Calculated properties

compound  symmetry  case  theory  remark  result
wurtzite GaN  P63mc  N on Ga's site, charge +2, Cs symmetry, local vibrational mode: the 7th highest of 7, mostly of atoms other than the defect's N, in a phonon gap  r2SCAN  -  share of the mode's kinetic energy (on a nearby Ga, the lower in share of 2 such) 0.04
GaSb  F-43m  (110) antiphase boundary, in-plane biaxial strain of +2% (positive = tensile)  PBEsol on r2SCAN geometries  not checked against measurements  fault energy 158 mJ/m²
anatase TiO2 with 2 Sc for Ti and 1 Mo for Ti in 8 formula units  -  lowest arrangement found, stress-free  LDA  the same calculation in r2SCAN+rVV10 missed its lab check; these methods wrongly put other TiO2 phases below rutile  energy relative to the rutile phase -19.1 meV per formula unit
B–O hydrolysis assisted by H3PO4(aq) in borosilicate glass modeled as the B(OH)F–OSi(OH)3 cluster  -  3 extra explicit H2O, [etchant] = 1 M, associative pathway  ωB97M-V/SMD//B3LYP-D4  this method missed its lab check  gas-phase electronic part of the Gibbs energy barrier at 25 °C 21.6 kJ/mol; continuum solvation part of the Gibbs energy barrier at 25 °C 32.5 kJ/mol; zero-point part of the Gibbs energy barrier at 25 °C -0.1 kJ/mol; thermal enthalpy part of the Gibbs energy barrier at 25 °C -4.6 kJ/mol; entropic (-TΔS) part of the Gibbs energy barrier at 25 °C 8.9 kJ/mol